DFT results

Compound & System & Theory & Remark & Result \\
\hline
pristine RuAl(110) & ordered monolayer of the phosphonic acid C6H6F9O3P (R-PO(OH)2 → RPO3H* + ½ H2, R = 1H,1H,2H,2H-perfluorohexyl), 2.28 molecules per nm², 2 per cell & rev-vdW-DF2 & this kind of calculation missed its lab check; r2SCAN+rVV10's magnetism here may be an artefact; such changes were mostly too negative & change in work function on coating -0.18 eV \\
clean Au(111) & ordered monolayer of the carboxylic acid C7H6O2 (R-COOH → RCOO* + ½ H2, R = phenyl), 3.92 molecules per nm², 2 per cell & rev-vdW-DF2 & this kind of calculation missed its lab check; such changes were mostly too negative; without the herringbone reconstruction & change in work function on coating -1.03 eV \\
bare rutile TiO₂(110) & ordered monolayer of the phosphonic acid C11H25O4P (R-PO(OH)2 → RPO3H* + H*, R = 11-hydroxyundecyl, H* on a surface anion), 3.49 molecules per nm², 2 per cell & rev-vdW-DF2 & this kind of calculation missed its lab check; sensitive to the slab's thickness; such changes were mostly too negative; protons moved, so the layer isn't quite the equation's product & change in work function on coating (the step in the vacuum level, with no band bending) -1.62 eV \\
pristine NiAl(110) & ordered monolayer of the phosphonic acid C7H9O3P (R-PO(OH)2 → RPO3H* + ½ H2, R = benzyl), 3.46 molecules per nm², 2 per cell & BEEF-vdW on rev-vdW-DF2 geometries & this kind of calculation missed its lab check; such changes were mostly too negative & change in work function on coating -1.40 eV \\
clean Al(111) & ordered monolayer of the alcohol C12H26O (R-OH → RO* + ½ H2, R = dodecyl), 4.84 molecules per nm², 1 per cell & r2SCAN+rVV10 on rev-vdW-DF2 geometries & this kind of calculation missed its lab check; such changes were mostly too negative; a thicker slab binds a little more weakly & change in work function on coating -2.37 eV \\
clean Ag(111) & ordered monolayer of the carboxylic acid C8H8O2 (R-COOH → RCOO* + ½ H2, R = benzyl), 3.47 molecules per nm², 1 per cell & optB88-vdW on rev-vdW-DF2 geometries & this kind of calculation missed its lab check; such changes were mostly too negative; noisy by about 0.05 eV & change in work function on coating -0.20 eV \\
bare α-Al2O3(0001) & ordered monolayer of the carboxylic acid C13H26O2 (R-COOH → RCOO* + H*, R = dodecyl, H* on a surface anion), 2.56 molecules per nm², 1 per cell & rev-vdW-DF2 & this kind of calculation missed its lab check; such changes were mostly too negative & change in work function on coating (the step in the vacuum level, with no band bending) -0.95 eV \\
bare Ir(111) & ordered monolayer of the thiol C11H24S (R-SH → RS* + ½ H2, R = undecyl), 3.93 molecules per nm², 1 per cell & rev-vdW-DF2 & this kind of calculation missed its lab check; such changes were mostly too negative & change in work function on coating -1.96 eV \\
bare Cu(110) & ordered monolayer of the carboxylic acid C11H5F17O2 (R-COOH → RCOO* + ½ H2, R = 1H,1H,2H,2H-perfluorodecyl), 2.79 molecules per nm², 1 per cell & optB88-vdW on rev-vdW-DF2 geometries & this kind of calculation missed its lab check; such changes were mostly too negative; noisy by about 0.05 eV; a thicker slab binds a little more weakly & change in work function on coating 0.84 eV \\
unpassivated (0001) face of hexagonal La₂O₃ & ordered monolayer of the sulfonic acid C10H5F17O3S (R-SO3H → RSO3* + H*, R = 1H,1H,2H,2H-perfluorodecyl, H* on a surface anion), 2.49 molecules per nm², 1 per cell & rev-vdW-DF2 & this kind of calculation missed its lab check; such changes were mostly too negative; includes a rearrangement of the surface & change in work function on coating (the step in the vacuum level, with no band bending) -0.35 eV \\
diamond(111) fully terminated by H, one H per top-layer C atom & ordered monolayer of the alkyne C10H18 (C-H* + R-C≡CH → C-CH=CHR*, R = octyl), 3.65 molecules per nm², 1 per cell & BEEF-vdW on rev-vdW-DF2 geometries & this kind of calculation missed its lab check; such changes were mostly too negative & change in work function on coating (the step in the vacuum level, with no band bending) -0.42 eV \\
clean W(110) & ordered monolayer of the carboxylic acid C19H38O2 (R-COOH → RCOO* + ½ H2, R = octadecyl), 4.72 molecules per nm², 1 per cell & rev-vdW-DF2 & this kind of calculation missed its lab check; such changes were mostly too negative; a carboxylate has bent over, and binds through its carbon too & change in work function on coating -1.18 eV \\
bare TiC(100) & ordered monolayer of the thiol C6H6S (R-SH → RS* + ½ H2, R = phenyl), 3.57 molecules per nm², 1 per cell & r2SCAN+rVV10 on rev-vdW-DF2 geometries & this kind of calculation missed its lab check; such changes were mostly too negative & change in work function on coating -1.70 eV \\
hydroxylated m-HfO₂(001), 7.6 bridging OH groups per nm² & ordered monolayer of the silanetriol C8H20O3Si (O-H* + R-Si(OH)3 → O-Si(OH)2R* + H2O, R = octyl), 3.79 molecules per nm², 1 per cell & optB88-vdW on rev-vdW-DF2 geometries & this kind of calculation missed its lab check; such changes were mostly too negative; the silanes aren't cross-linked & change in work function on coating (the step in the vacuum level, with no band bending) -0.59 eV \\
pristine AlN(101̄0) & ordered monolayer of the phosphonic acid C11H25O3P (R-PO(OH)2 → RPO3H* + H*, R = undecyl, H* on a surface anion), 3.24 molecules per nm², 1 per cell & BEEF-vdW on rev-vdW-DF2 geometries & this kind of calculation missed its lab check; such changes were mostly too negative; protons moved, so the layer isn't quite the equation's product & change in work function on coating (the step in the vacuum level, with no band bending) 0.88 eV \\
clean Rh(111) & ordered monolayer of the carboxylic acid C12H24O3 (R-COOH → RCOO* + ½ H2, R = 11-hydroxyundecyl), 4.02 molecules per nm², 1 per cell & optB88-vdW on rev-vdW-DF2 geometries & this kind of calculation missed its lab check; such changes were mostly too negative; noisy by about 0.05 eV & change in work function on coating -1.89 eV \\